Computed values

At the SevenNet-0 (machine-learned potential) level, La2MnCo3As4 (space group P-4m2) shows a volume of 17.3 Å³/atom. According to GGA-PBEsol, NaGaSbH (space group P6_3mc, #186) has a computed band gap of 0.93 eV. According to GLLB-SC, CBr3F (space group Pnma) (at 6 GPa) (remark: doubtful) has a mean electron effective mass of 2.90 m_e. According to GGA-PBEsol, Ti5NbCo6 (space group Immm, #71) has a density of states within about 0.4 eV of the Fermi level of 0.922 states/eV per atom, a shear modulus (Hill average) of 56.34 GPa, a Young's modulus (Hill average) of 154.5 GPa, a Poisson's ratio (Hill average) of 0.371, a longitudinal speed of sound in a polycrystal of 6.069 km/s and a transverse speed of sound in a polycrystal of 2.745 km/s.